## Hf$_{2}$ZrNi$_{4}$P$_{4}$ in Pm
r2SCAN results
absorptive part of the interband relative permittivity at 0.5 eV: 25
absorptive part of the interband relative permittivity at 0.75 eV: 29
absorptive part of the interband relative permittivity at 1 eV: 33
absorptive part of the interband relative permittivity at 1.25 eV: 25
absorptive part of the interband relative permittivity at 1.5 eV: 23
absorptive part of the interband relative permittivity at 2 eV: 19

## Pd7InTe2 in I4/mmm
r2SCAN results
absorptive part of the interband relative permittivity at 0.5 eV: 43
absorptive part of the interband relative permittivity at 0.75 eV: 66
absorptive part of the interband relative permittivity at 1 eV: 54
absorptive part of the interband relative permittivity at 1.25 eV: 38
absorptive part of the interband relative permittivity at 1.5 eV: 32
absorptive part of the interband relative permittivity at 2 eV: 16

## La$_{2}$Ag$_{2}$Zn$_{15}$ in R$\bar{3}$m
r2SCAN results
absorptive part of the interband relative permittivity at 3 eV: 11
absorptive part of the interband relative permittivity at 5 eV: 6.1

## Ti$_{6}$RuRh$_{5}$ in Immm
r2SCAN results
absorptive part of the interband relative permittivity at 3 eV: 22
absorptive part of the interband relative permittivity at 5 eV: 13

## CaLaPt2As2 in P-3m1
r2SCAN results
absorptive part of the interband relative permittivity at 0.5 eV: 9.4
absorptive part of the interband relative permittivity at 0.75 eV: 17
absorptive part of the interband relative permittivity at 1 eV: 28
absorptive part of the interband relative permittivity at 1.25 eV: 23
absorptive part of the interband relative permittivity at 1.5 eV: 16
absorptive part of the interband relative permittivity at 2 eV: 8.3

## CaCo$_{2}$Si$_{2}$ in I4/mmm
r2SCAN results
absorptive part of the interband relative permittivity at 0.5 eV: 31
absorptive part of the interband relative permittivity at 0.75 eV: 29
absorptive part of the interband relative permittivity at 1 eV: 23
absorptive part of the interband relative permittivity at 1.25 eV: 26
absorptive part of the interband relative permittivity at 1.5 eV: 18
absorptive part of the interband relative permittivity at 2 eV: 12

## Ag$_{2}$GaAl$_{6}$ in Immm
r2SCAN results
absorptive part of the interband relative permittivity at 3 eV: 10
absorptive part of the interband relative permittivity at 5 eV: 2.2

## Hf2AgZn16 in R3m
r2SCAN results
absorptive part of the interband relative permittivity at 0.5 eV: 69
absorptive part of the interband relative permittivity at 0.75 eV: 52
absorptive part of the interband relative permittivity at 1 eV: 38
absorptive part of the interband relative permittivity at 1.25 eV: 30
absorptive part of the interband relative permittivity at 1.5 eV: 25
absorptive part of the interband relative permittivity at 2 eV: 27

## Mg$_{5}$Rh$_{6}$Ga in Immm
r2SCAN results
absorptive part of the interband relative permittivity at 3 eV: 9.8
absorptive part of the interband relative permittivity at 5 eV: 6.0

## Ca4Ni3Ga in Pmm2
r2SCAN results
absorptive part of the interband relative permittivity at 0.5 eV: 49
absorptive part of the interband relative permittivity at 0.75 eV: 37
absorptive part of the interband relative permittivity at 1 eV: 28
absorptive part of the interband relative permittivity at 1.25 eV: 17
absorptive part of the interband relative permittivity at 1.5 eV: 19
absorptive part of the interband relative permittivity at 2 eV: 13

## In5Sn in C2/m
r2SCAN results
absorptive part of the interband relative permittivity at 0.5 eV: 85
absorptive part of the interband relative permittivity at 0.75 eV: 36
absorptive part of the interband relative permittivity at 1 eV: 26
absorptive part of the interband relative permittivity at 1.25 eV: 24
absorptive part of the interband relative permittivity at 1.5 eV: 29
absorptive part of the interband relative permittivity at 2 eV: 27

## HoCu4Al8 in I4/mmm, no. 139
r2SCAN results
absorptive part of the interband relative permittivity at 3 eV: 22
absorptive part of the interband relative permittivity at 5 eV: 6.4

## Sr$_{2}$Ca$_{6}$RhAg in Fm$\bar{3}$m
r2SCAN results
absorptive part of the interband relative permittivity at 3 eV: 3.6
absorptive part of the interband relative permittivity at 5 eV: 2.5

## Ta$_{3}$Mo$_{2}$ in I4/mmm
r2SCAN results
absorptive part of the interband relative permittivity at 0.5 eV: 63
absorptive part of the interband relative permittivity at 0.75 eV: 40
absorptive part of the interband relative permittivity at 1 eV: 24
absorptive part of the interband relative permittivity at 1.25 eV: 18
absorptive part of the interband relative permittivity at 1.5 eV: 18
absorptive part of the interband relative permittivity at 2 eV: 24

## Sc$_{3}$HfAs$_{4}$ in Cmmm
r2SCAN results
absorptive part of the interband relative permittivity at 0.5 eV: 5.0
absorptive part of the interband relative permittivity at 0.75 eV: 5.3
absorptive part of the interband relative permittivity at 1 eV: 7.7
absorptive part of the interband relative permittivity at 1.25 eV: 8.5
absorptive part of the interband relative permittivity at 1.5 eV: 8.7
absorptive part of the interband relative permittivity at 2 eV: 10

## SrMgGe$_{3}$ in Cmcm
r2SCAN results
absorptive part of the interband relative permittivity at 3 eV: 18
absorptive part of the interband relative permittivity at 5 eV: 6.7

## Nb2WMo2 in Cmcm
r2SCAN results
absorptive part of the interband relative permittivity at 0.5 eV: 56
absorptive part of the interband relative permittivity at 0.75 eV: 49
absorptive part of the interband relative permittivity at 1 eV: 31
absorptive part of the interband relative permittivity at 1.25 eV: 34
absorptive part of the interband relative permittivity at 1.5 eV: 33
absorptive part of the interband relative permittivity at 2 eV: 24

## FeRh$_{5}$Al$_{4}$ in P4/mmm
r2SCAN results
absorptive part of the interband relative permittivity at 0.5 eV: 27
absorptive part of the interband relative permittivity at 0.75 eV: 25
absorptive part of the interband relative permittivity at 1 eV: 27
absorptive part of the interband relative permittivity at 1.25 eV: 22
absorptive part of the interband relative permittivity at 1.5 eV: 20
absorptive part of the interband relative permittivity at 2 eV: 18

## TiCo$_{4}$Ga in F$\bar{4}$3m
r2SCAN results
absorptive part of the interband relative permittivity at 0.5 eV: 78
absorptive part of the interband relative permittivity at 0.75 eV: 54
absorptive part of the interband relative permittivity at 1 eV: 43
absorptive part of the interband relative permittivity at 1.25 eV: 52
absorptive part of the interband relative permittivity at 1.5 eV: 37
absorptive part of the interband relative permittivity at 2 eV: 27

## HfAgAuZn in F-43m
r2SCAN results
absorptive part of the interband relative permittivity at 0.5 eV: 5.1
absorptive part of the interband relative permittivity at 0.75 eV: 34
absorptive part of the interband relative permittivity at 1 eV: 40
absorptive part of the interband relative permittivity at 1.25 eV: 35
absorptive part of the interband relative permittivity at 1.5 eV: 31
absorptive part of the interband relative permittivity at 2 eV: 11

## Sr$_{3}$Pd$_{2}$Cu$_{3}$ in Cmcm
r2SCAN results
absorptive part of the interband relative permittivity at 3 eV: 7.9
absorptive part of the interband relative permittivity at 5 eV: 3.6

## Sc$_{3}$Pt$_{2}$ in R$\bar{3}$
r2SCAN results
absorptive part of the interband relative permittivity at 0.5 eV: 91
absorptive part of the interband relative permittivity at 0.75 eV: 54
absorptive part of the interband relative permittivity at 1 eV: 40
absorptive part of the interband relative permittivity at 1.25 eV: 29
absorptive part of the interband relative permittivity at 1.5 eV: 24
absorptive part of the interband relative permittivity at 2 eV: 16

## Ba$_{2}$Ag$_{4}$In$_{3}$Ga in P$\bar{4}$m2
r2SCAN results
absorptive part of the interband relative permittivity at 3 eV: 4.2
absorptive part of the interband relative permittivity at 5 eV: 5.0

## CaYAuSi$_{3}$ in Fmmm
r2SCAN results
absorptive part of the interband relative permittivity at 3 eV: 13
absorptive part of the interband relative permittivity at 5 eV: 7.9

## Ca$_{12}$Zn$_{6}$Al in Im$\bar{3}$
r2SCAN results
absorptive part of the interband relative permittivity at 0.5 eV: 104
absorptive part of the interband relative permittivity at 0.75 eV: 42
absorptive part of the interband relative permittivity at 1 eV: 32
absorptive part of the interband relative permittivity at 1.25 eV: 28
absorptive part of the interband relative permittivity at 1.5 eV: 20
absorptive part of the interband relative permittivity at 2 eV: 7.5

## Pt$_{2}$CuZn$_{6}$ in C2/m
r2SCAN results
absorptive part of the interband relative permittivity at 0.5 eV: 63
absorptive part of the interband relative permittivity at 0.75 eV: 51
absorptive part of the interband relative permittivity at 1 eV: 38
absorptive part of the interband relative permittivity at 1.25 eV: 29
absorptive part of the interband relative permittivity at 1.5 eV: 23
absorptive part of the interband relative permittivity at 2 eV: 17

## GaGe2Si in I-42d
r2SCAN results
absorptive part of the interband relative permittivity at 3 eV: 6.6
absorptive part of the interband relative permittivity at 5 eV: 12

## La$_{4}$Sb$_{2}$AsTe in P2/m
r²SCAN+rVV10 results
absorptive part of the interband relative permittivity at 3 eV: 9.5
absorptive part of the interband relative permittivity at 5 eV: 8.5

## Mg$_{5}$NiPd$_{2}$In$_{2}$ in P4/mbm
r2SCAN results
absorptive part of the interband relative permittivity at 0.5 eV: 158
absorptive part of the interband relative permittivity at 0.75 eV: 79
absorptive part of the interband relative permittivity at 1 eV: 47
absorptive part of the interband relative permittivity at 1.25 eV: 27
absorptive part of the interband relative permittivity at 1.5 eV: 22
absorptive part of the interband relative permittivity at 2 eV: 16

## Ca$_{2}$Pt$_{4}$ZnGe$_{3}$ in P$\bar{4}$m2
r2SCAN results
absorptive part of the interband relative permittivity at 0.5 eV: 78
absorptive part of the interband relative permittivity at 0.75 eV: 50
absorptive part of the interband relative permittivity at 1 eV: 31
absorptive part of the interband relative permittivity at 1.25 eV: 23
absorptive part of the interband relative permittivity at 1.5 eV: 18
absorptive part of the interband relative permittivity at 2 eV: 11

## La$_{2}$NiCu in Amm2
r2SCAN results
absorptive part of the interband relative permittivity at 0.5 eV: 68
absorptive part of the interband relative permittivity at 0.75 eV: 45
absorptive part of the interband relative permittivity at 1 eV: 39
absorptive part of the interband relative permittivity at 1.25 eV: 29
absorptive part of the interband relative permittivity at 1.5 eV: 24
absorptive part of the interband relative permittivity at 2 eV: 19

## CaAu6Sn2 in P4/mmm
r2SCAN results
absorptive part of the interband relative permittivity at 3 eV: 9.7
absorptive part of the interband relative permittivity at 5 eV: 4.7